Computed values

* the gas-phase dissociative ionization e⁻ + GaCl2Br → GaClBr + Cl⁺ + 2 e⁻: CCSD(T)//ωB97X-D3(BJ) (remark: not checked against measurements) thermochemical reaction threshold ΔE(0 K) 17.02 eV